{"formula": "iridium monosilicide", "sg": "No. 62", "case": "bismuth atom occupying a silicon lattice site (BiSi)", "xc": "optB86b-vdW on r²SCAN geometries", "remark": "not checked against measurements", "Bi impurity formation energy, referenced to bulk Bi and bulk Si [eV]": 2.68}
{"formula": "rhodium monosilicide", "sg": "No. 62", "case": "niobium atom occupying a silicon lattice site (NbSi), rich limits from the elemental reference phases or the onset of spontaneous vacancy formation, neglecting secondary compound phases", "xc": "r2SCAN", "remark": "not checked against measurements", "dissolution energy of Nb from bulk Nb (Rh-rich) [eV]": 0.65, "dissolution energy of Nb from bulk Nb (Si-rich) [eV]": 2.35}